Computed values

formula	theory	energy change in the hop [eV]
Si(0)→Si(2+)→O diffusion step of O (Si(001)/SiO2 interface, model A, entry 35, r(Si-Si) = 2.37 Å, θ(Si-O-Si) = 142°, ε = +2.0%)	HSE06 hybrid DFT	5.48